DFT results

MnSiO3 (space group C2/c) by HSE06 => magnetic moment 0.00 μB/atom
Sc₂Mg₂Hf (space group No. 166) by r2SCAN (remark: the magnetic order is undecided) => magnetic moment 0.20 μB/atom